Calculated properties

With rev-vdW-DF2//r2SCAN+rVV10, we obtain for AsH$_{3}$/fluorinated β-Ga$_{2}$O$_{3}$(010) (F_t 2.9 nm⁻², F_br 8.7 nm⁻²) (non-dissociative adsorption, θ = 0.73 nm⁻²) (remark: not checked against measurements; the surface is metastable, as it has a lower form; a bond of the surface opens) an E$_{ads}$ (negative for stable adsorption) of -1.04 eV.

Calculations on tBuNH2 adsorbed on Si(100)-(2×1), with one OH and one H on each dimer, and every OH on the same side of the row (non-dissociative adsorption, θ = 0.85 nm⁻²) with rev-vdW-DF2//r2SCAN+rVV10 (remark: not checked against measurements) yield an E$_{ads}$ (negative for stable adsorption) of -0.91 eV.

With r2SCAN+rVV10//rev-vdW-DF2, we obtain for AlF$_{3}$ adsorbed on the Mo (111) facet (remark: the same calculation in rev-vdW-DF2 missed its lab check) an adsorption energy (negative values indicate binding) of -3.82 eV and a formation energy (reference species: Al(s), HF(g), H$_{2}$(g)) of -7.61 eV.

Calculations on H2 adsorbed on Ru(0001) precovered with 11.8 O per nm² (1.02 nm² cell) with RPBE//rev-vdW-DF2 (remark: the same calculation in rev-vdW-DF2 missed its lab check on clean surfaces; a stray imaginary mode, so a lower structure may lie near) yield an adsorption energy (negative values indicate binding) of 0.02 eV.